Calculated properties

Formula & System & Theory & Remark & Result \\
\hline
CO adsorbate layer on the mixed Ni–Si termination of NiSi(010) (axis convention b < a < c) & 1.16 nm² cell & harmonic free energies on optB88-vdW//rev-vdW-DF2 & not checked against measurements; rough, and ignores reactions & equilibrium coverage (200 °C, under 10 Pa of CO) 3.5 per nm²; equilibrium coverage (300 °C, under 10 Pa of CO) 0.0 per nm²; equilibrium coverage (400 °C, under 10 Pa of CO) 0.0 per nm² \\
atomic O adlayer on the Si/Ti-terminated C54-TiSi2(131) surface (a < b < c) & 1.11 nm² cell & harmonic free energies on RPBE//rev-vdW-DF2 & not checked against measurements; rough, and ignores reactions; a lower bound, as no denser layer was counted & equilibrium coverage (200 °C, under 10 Pa of O2) 16.3 per nm²; equilibrium coverage (300 °C, under 10 Pa of O2) 16.3 per nm²; equilibrium coverage (400 °C, under 10 Pa of O2) 16.3 per nm² \\